Calculated properties

* 4H-SiC [P6_3mc, hexagonal], Ru-on-C substitution, 4H phase, k-type C position, uncharged, defect conc. 1E20/cm3, directional avg.: HSE06 (partly with r²SCAN force constants) + T-matrix and Boltzmann transport (remark: the same calculation in r2SCAN missed its lab check; from a small supercell, whose images affect the defect strongly; rough, as it relaxed to another structure than r2SCAN's; that move may be an artifact of one k-point) relative decrease in lattice thermal conductivity κ_L at 300 K 70 %
* wurtzite AlN [P63mc], Ti on Al's site, charge -1, 2 unpaired electrons, no free-carrier scattering, 1e20 defects/cm³, averaged over directions: HSE06 (partly with r²SCAN force constants) + T-matrix and Boltzmann transport (remark: the same calculation in r2SCAN missed its lab check on dopants that give free carriers; the defect's scattering is probably a little low; leaves out scattering by the defect's spin or reorientation) relative decrease in lattice thermal conductivity κ_L at 300 K 55 %, defect contribution to the thermal resistivity at 300 K 3.6 m K/kW